Simulation summary

| Compound | Space group | Case | Functional | Remark | CBM effective mass [m₀] |
|---|---|---|---|---|---|
| ZnBi2TiO6 | R3, rhombohedral | - | TM | - | 1.08 |
| ordered Cs0.5K0.5SbS0.5Se1.5 | P1, triclinic | - | DFT-LDA | - | 0.48 |
| CeSnO4 | P4/mmm | 1 + 1 superlattice | HSE06 hybrid DFT | - | 0.31 |
| InGaV2O8 | C2/m | - | r2SCAN meta-GGA | doubtful | 3.30 |
| Cu2TiBr6 | R-3, rhombohedral | - | HLE17 | doubtful | 3.00 |
| In2GaAl3Sb6 | P31m, trigonal | - | TASK | - | 0.09 |
| Cs3Au2I | Immm, orthorhombic | - | DFT (PBEsol) | - | 0.47 |
| KCd2InTe4 | I-42m, tetragonal | - | r2SCAN meta-GGA | - | 0.13 |
| CsLiSO4 (lithium caesium sulphate) | F-43m, cubic | - | v2-sregTM | - | 0.61 |
| Na2CuSbS4 | I-42m, tetragonal | - | DFT (PBEsol) | - | 0.21 |
| CuScTe2 | I-42d, tetragonal | - | DFT-LDA | - | 1.21 |
| MgMn2Hg2Te5 | Imm2 | - | r2SCAN meta-GGA | not the ground state | 0.23 |
| Lu3InC6N12 | R3 | - | HSE06 hybrid DFT | doubtful | 1.83 |
| CsYSe2 | P-3m1 | - | r2SCAN meta-GGA | - | 0.51 |
| Cs2AgBiBr6 (caesium silver bismuth bromide) | Fm-3m, cubic | 1 GPa | TASK | - | 0.31 |
| CsAgZnTe2 | I-4m2, tetragonal | - | BLYP | - | 0.17 |
| YZn2SbO6 | R3 | - | r2SCAN meta-GGA | - | 0.32 |
| Au2HgSnSSe3 | Cm, monoclinic | - | r2SCAN meta-GGA | - | 0.33 |
| Al2C3N6 | R-3c, rhombohedral | - | MS-PBEl | - | 0.93 |
| Mg3GeSe4 | I-42m, tetragonal | - | r2SCAN meta-GGA | - | 0.53 |
| RbAlPH | P6_3mc, hexagonal | - | r2SCAN meta-GGA | - | 0.43 |
| Ba2ZnNAs | P2_1/m, monoclinic | - | PBEsol+D3(BJ) | doubtful | 0.69 |
| SrMgAlNbO6 | F-43m | - | HLE17 | - | 0.47 |
| Ba2Sr2SbBr5 | Immm, orthorhombic | - | EV93 | - | 0.51 |
| K2NiBr5 | I4mm, tetragonal | - | r2SCAN meta-GGA | doubtful | 1.68 |
| Sn2Cd3STe4 | R3m, rhombohedral | - | DFT (PBEsol) | doubtful: the gap is so narrow that the bands may be inverted | 0.18 |
| Rb2MgCdF6 | Fm-3m | - | r²SCAN+SOC | - | 0.54 |
| LuCuOS | R-3m, rhombohedral | - | DFT (PBEsol) | - | 0.29 |
| Fr2YInI6 | Fm-3m, cubic | - | r²SCAN+D3(BJ)-ATM | - | 0.58 |
| K2Al2Po3Te | Fmm2, orthorhombic | - | DFT-LDA | - | 0.27 |
| Ag2ZnGeS2Te2 | Fmm2, orthorhombic | - | HSE06 hybrid DFT | doubtful: the gap is so narrow that the bands may be inverted | 0.12 |
| ordered Ca0.25Sr0.75S | P4/mmm, tetragonal | - | DFT (PBEsol) | doubtful | 0.41 |